{"compound": "reaction MoO2I2(g) + 3/8 (CH3)2NNH2(g) → Mo(s) + 3/4 CO2(g) + 3/8 N2(g) + 1/2 H2O(g) + 2 HI(g)", "method": "r2SCAN+rVV10//rev-vdW-DF2", "remark": "this method missed its lab check, putting depositions too far uphill", "ΔE_elec of reaction [eV]": 1.49, "free energy change of the reaction at 200 °C, 1 bar of each gas [eV]": -0.17, "free energy change of the reaction at 300 °C, 1 bar of each gas [eV]": -0.46, "free energy change of the reaction at 400 °C, 1 bar of each gas [eV]": -0.75}
{"compound": "reaction Ru(cod)(CO)3(g) + 8 (CH3)2NNH2(g) → Ru(s) + 8 CH3NCH2(g) + 8 HCN(g) + 3 CO(g) + 14 H2(g)", "system": "cod: 1,5-cyclooctadiene", "method": "r2SCAN+rVV10//rev-vdW-DF2", "remark": "this method missed its lab check, putting depositions too far uphill", "ΔE_elec of reaction [eV]": 20.16, "free energy change of the reaction at 200 °C, 1 bar of each gas [eV]": -0.87, "free energy change of the reaction at 300 °C, 1 bar of each gas [eV]": -4.37, "free energy change of the reaction at 400 °C, 1 bar of each gas [eV]": -7.90}